| Crystal | Case | Method | Remark | Mean bond length ⟨r⟩ of the stretching bonds [Å] | Cartesian interatomic force constant along the bond [eV/Å²] |
|---|---|---|---|---|---|
| hydroxylated α-cristobalite SiO2(101) (single silanols, 4.9 OH/nm²) | band of the antisymmetric Si-O stretch of O bonded to Mg and two Si (one mode per cell) at the reacting site after the step Mg-O-H* + HfCl4 → Mg-O-HfCl3* + HCl (earlier: MgCp2 binds at O-H and loses Cp as CpH, then H2O replaces the grafted group's Cp with OH, releasing CpH), 1.6 nm² cell | r²SCAN+rVV10 | the product may have lower forms | 1.652 | 20.5 |